Task: estimate the HSE06 on r2SCAN geometries result for a Ga atom (bonded to 4 O; 3.84 Å from the defect) (the lower in coupling of 2 such) at an O vacancy with one H 2.5 Å away (charge -1; as H on metal; the missing O was bonded to 2 Ga and 2 Zn; the metals nearest to the vacant site are Zn at 1.6 Å, Ga at 2.1 Å, Ga at 2.2 Å, Zn at 2.4 Å and Ga at 3.6 Å) in gallium zinc oxide (amorphous, 2 Ga per 1 Zn) (remark: such values missed their lab check; a learned potential made the glass; metals trap two of the electrons; the sign means little, as η is near 1).
Answer: C_Q (e²qQ/h) of ⁷¹Ga -10.9 MHz

Q: What does HSE06 on r2SCAN geometries give for a Ga atom (bonded to 4 O at 1.82 to 1.88 Å) (the lower in coupling of 2 such) in In-Ga-Zn oxide (amorphous, 2:3:1 metal atomic ratio) (defect-free quenched configuration #8) (remark: such values missed their lab check; a learned potential made the glass)?
A: The C_Q (e²qQ/h) of ⁷¹Ga is -16.1 MHz.

Q: What does HSE06 on r2SCAN geometries give for a Ga atom (bonded to 5 O at 1.85 to 2.09 Å) in amorphous In-Ga oxide (In:Ga = 1:5) (defect-free, quenched sample 3) (remark: such values missed their lab check; a learned potential made the glass)?
A: The C_Q (e²qQ/h) of ⁷¹Ga is 15.2 MHz.

Task: estimate the r2SCAN result for a Ga atom (bonded to 5 O; 3.65 Å from the defect) at an O vacancy (charge +2; the missing O was bonded to 3 Ga; nearest metals Ga at 1.4 Å, Ga at 2.0 Å, Ga at 2.3 Å, Ga at 2.7 Å and Ga at 3.3 Å) in Ga2O3 with an amorphous structure (remark: such values missed their lab check; a learned potential made the glass).
Answer: C_Q (e²qQ/h) of ⁷¹Ga -15.4 MHz and asymmetry ηQ of the quadrupole coupling tensor 0.84

Task: estimate the LAK on r2SCAN geometries result for a Ga atom (bonded to 5 O; 3.34 Å from the defect) at interstitial H (charge +1; as a hydroxyl; nearest metals Ga at 2.4 Å, Ga at 2.5 Å, Ga at 2.9 Å, Ga at 3.0 Å and Ga at 3.0 Å) in amorphous Ga-Zn oxide (Ga:Zn = 5:1) (remark: such values missed their lab check; a learned potential made the glass).
Answer: C_Q (e²qQ/h) of ⁷¹Ga 4.8 MHz

Q: What does HSE06 on r2SCAN geometries give for a Ga atom (bonded to 4 O at 1.81 to 1.91 Å) in amorphous Ga-Zn oxide (Ga:Zn = 1:1) (defect-free, quenched sample 5) (remark: such values missed their lab check; a learned potential made the glass)?
A: The C_Q (e²qQ/h) of ⁷¹Ga is -18.2 MHz.

Task: estimate the r2SCAN result for a Ga atom (bonded to 5 O; 3.97 Å from the defect) at an O vacancy (charge +2; the missing O was bonded to 3 Ga; nearest metals Ga at 1.8 Å, Ga at 2.1 Å, Ga at 2.8 Å, In at 3.1 Å and Ga at 3.5 Å) in indium gallium oxide (amorphous, 1 In per 2 Ga) (remark: such values missed their lab check; a learned potential made the glass).
Answer: C_Q (e²qQ/h) of ⁷¹Ga -24.3 MHz and asymmetry ηQ of the quadrupole coupling tensor 0.53

Task: estimate the r2SCAN result for a Ga atom (bonded to 4 O at 1.82 to 1.86 Å) (the 2nd highest in coupling of 3 such) in amorphous In-Ga-Zn oxide (In:Ga:Zn = 1:4:1) (defect-free, quenched sample 5) (remark: such values missed their lab check; a learned potential made the glass).
Answer: C_Q (e²qQ/h) of ⁷¹Ga 13.1 MHz and asymmetry ηQ of the quadrupole coupling tensor 0.24